Calculated properties

K2Ag2GeS4 in Fddd by r2SCAN + spin-orbit coupling -> SOC-induced valence-band spin splitting 0.00 meV, spin-splitting parameter α of the valence band 0.00 eV Å, conduction-band spin splitting 0.00 meV, conduction-band spin-splitting coefficient α 0.00 eV Å
PtGa2Br8 in C2/m by r2SCAN + spin-orbit coupling -> SOC-induced valence-band spin splitting 0.00 meV, spin-splitting parameter α of the valence band 0.00 eV Å, conduction-band spin splitting 0.00 meV, conduction-band spin-splitting coefficient α 0.00 eV Å
BaCaZnTe₃ in Cmcm by r2SCAN + spin-orbit coupling -> SOC-induced valence-band spin splitting 0.00 meV, spin-splitting parameter α of the valence band 0.00 eV Å, conduction-band spin splitting 0.00 meV, conduction-band spin-splitting coefficient α 0.00 eV Å
Cs6CdS4 in P63mc by r2SCAN + spin-orbit coupling -> SOC-induced valence-band spin splitting 0.00 meV, conduction-band spin splitting 0.00 meV
HgIr2S4 in Fd-3m by r2SCAN + spin-orbit coupling -> SOC-induced valence-band spin splitting 0.00 meV, spin-splitting parameter α of the valence band 0.00 eV Å, conduction-band spin splitting 0.00 meV, conduction-band spin-splitting coefficient α 0.00 eV Å
KAgO₂ in Pmmm by r2SCAN + spin-orbit coupling -> SOC-induced valence-band spin splitting 0.00 meV, spin-splitting parameter α of the valence band 0.00 eV Å, conduction-band spin splitting 0.00 meV, conduction-band spin-splitting coefficient α 0.00 eV Å
C₁₄H₉F₃N₄O in P1̄ by r2SCAN + spin-orbit coupling -> SOC-induced valence-band spin splitting 0.00 meV, spin-splitting parameter α of the valence band 0.00 eV Å, conduction-band spin splitting 0.00 meV, conduction-band spin-splitting coefficient α 0.00 eV Å
ZnH₂Se₂O₈ in P2₁/c by r2SCAN + spin-orbit coupling -> SOC-induced valence-band spin splitting 0.00 meV, spin-splitting parameter α of the valence band 0.00 eV Å, conduction-band spin splitting 0.00 meV, conduction-band spin-splitting coefficient α 0.00 eV Å